According to PBE, Hf3WO8 in P1 (remark: doubtful: the cell and its end members may not have kept one structure) has a mixing enthalpy with respect to P21/c HfO2 and P21/c WO2 of 72.82 meV atom⁻¹.